## interstitial C near the interface between nitrided SiO2 and the polar faces of 4H-SiC, 5.4 Å into the 4H-SiC from interface 2, the C face, (000-1), of 4H-SiC against nitrided SiO2, bonded to 1 C + 2 Si at charge +2, bonded to 4 Si at charge -2
HSE06 hybrid DFT results
remark: one site in one model; this method missed its lab check
vertical level above valence band of 4H-SiC (charge +2 to +1): 1.28 eV
relaxation energy after the vertical transition (charge +2 to +1): 0.54 eV
vertical level above valence band of 4H-SiC (charge +1 to +2): 0.21 eV
relaxation energy after the vertical transition (charge +1 to +2): 0.54 eV
mass-weighted displacement ΔQ between the charge states (+2/+1): 1.2 amu^½ Å

## Si occupying one C site near the interface between (0001)-oriented 4H-SiC and its Al2O3 overlayer, depth 5.8 Å in 4H-SiC from interface 2, C-face (000-1) 4H-SiC/Al2O3, 4-fold Si-coordinated site
HSE06 hybrid DFT results
remark: one site in one model; one charge is only metastable; this method missed its lab check
vertical level above valence band of 4H-SiC (charge +2 to +1): 0.04 eV
relaxation energy after the vertical transition (charge +2 to +1): 0.28 eV
vertical level above valence band of 4H-SiC (charge +1 to +2): -0.40 eV
relaxation energy after the vertical transition (charge +1 to +2): 0.16 eV
mass-weighted displacement ΔQ between the charge states (+2/+1): 0.9 amu^½ Å